Simulation summary

With HSE06@PBE, we obtain for Si substituting for Ga in a sheet of GaTeCl (1 in 12) (remark: doubtful) a CBM depth below vacuum of 4.5 eV.

Calculations on a sheet of 2H-WTe2 (P63/mmc) (3 layers) with DFT (LDA) yield a CBM depth below vacuum of 4.0 eV.

Calculations on ordered Mg0.4Zn0.6S (11-20) (R3m) (slab thickness = 7.7 Å) with WC yield a CBM depth below vacuum of 3.1 eV.

With RPBE+D3+SOC, we obtain for a (100) film of Ga4AlP5 (about 9 Å thick ({310} on the underlying cubic axes), with B for the outermost Ga) a CBM depth below vacuum of 4.5 eV.

With DFT (LDA), we obtain for hexagonal tripotassium antimonide (0001) (slab thickness = 5.3 Å) a CBM depth below vacuum of 2.0 eV. Experiment gives K3Sb (hexagonal, P63/mmc) an electron affinity of 1.6 eV (n-type photocathode).

With DFT-PBEsol, we obtain for a sheet of TaVO5 (P21/m) (2 layers) a CBM depth below vacuum of 6.8 eV.

Calculations on hexagonal trisodium antimonide (0001) (P6_3/mmc) (slab thickness = 9.5 Å) with DFT-HSE06 yield a CBM depth below vacuum of 2.0 eV. Experimentally, Na3Sb (hexagonal, P63/mmc) has an electron affinity of 2.5 eV (n-type photocathode).

With LAK, we obtain for an atomically thin sheet of bismuth(III) bromide a CBM depth below vacuum of 3.9 eV.

With DFT-PBE, we obtain for the (100) surface of GeTiO4 (Cmmm) (13.0 Å film) a CBM depth below vacuum of 6.0 eV.

Calculations on ordered Mg0.5Zn0.5O (010) (C2/m) (slab thickness = 7.5 Å) with RPBE+D3 yield a CBM depth below vacuum of 3.7 eV.

With PBEsol+D3(BJ), we obtain for a neutral Te vacancy defect (site 5 of 5) in a sheet of Bi3SbSeTe5 (periodic cell with 20 atoms) (remark: doubtful) a CBM depth below vacuum of 4.4 eV.

Calculations on monoclinic zirconium(IV) oxide (010) (slab thickness = 10.4 Å) with optB86b-vdW yield a CBM depth below vacuum of 2.0 eV. As measured, ZrO2 (phase not stated) has an electron affinity of 2.07 eV.